First-principles data

- HfZrO₄ (hafnium zirconate) (P1̄), K_Zr defect, chemically ordered alloy: DD-RSH-CAM K–O nearest-neighbour bond length for charge +1 2.30 Å, off-centre displacement of the K atom at charge +1 0.33 Å, K–O nearest-neighbour bond length for charge 0 2.30 Å, off-centre displacement of the K atom at charge 0 0.24 Å, K–O nearest-neighbour bond length for charge -1 2.33 Å, off-centre displacement of the K atom at charge -1 0.20 Å